Calculated properties

Na3Ag2AuF6 (C2/m, #12) by GGA-PBEsol (remark: without LO-TO splitting) => highest zone-center phonon 518 cm-1
RhIrCu4 (P4/mmm, #123) by PET-OMAD-S (machine-learned potential) => elastic constant C44 114.1 GPa, Poisson's ratio (Hill average) 0.315, longitudinal speed of sound in a polycrystal 5.031 km/s, transverse speed of sound in a polycrystal 2.617 km/s, elastic Debye temperature 378.2 K
LaAu2AgAl2 (P-3m1, #164) by r²SCAN => formation energy -0.63 eV/atom
HgSn (Pm-3m, #221) by vdW-DF3-opt2 => volume 25.6 Å³/atom
PbMg4Se5 (Imm2, #44) by LDA => formation energy -0.96 eV/atom
Sr7CaN4 (R3m, #160) by WC => volume 27.3 Å³/atom
ScMoN3 (Ama2, #40) by LDA => volume 12.5 Å³/atom
Ca3Te2Se (Immm, #71) by HSE06 => transverse speed of sound in a polycrystal 2.599 km/s, elastic Debye temperature 274.8 K